With PET-MAD-S 1.6 (machine-learned potential), we obtain for ScAl2Si (Cmcm) a softest optical mode frequency at q = 0 (negative if unstable) of 104.9 cm-1.

Calculations on rock-salt InN (Fm-3m) (+3% uniaxial strain along [110]) with optB88-vdW yield a softest optical mode frequency at q = 0 (negative if unstable) of 198.8 cm-1.

With r²SCAN+D3(BJ), we obtain for TaS2 (R-3m) (-0.8% biaxial strain in the (0001) plane) a softest optical mode frequency at q = 0 (negative if unstable) of 228.1 cm-1.

With PET-MAD-S 1.6 (machine-learned potential), we obtain for trigonal LiSrRhF$_6$ (P312) a softest optical mode frequency at q = 0 (negative if unstable) of 106.9 cm-1.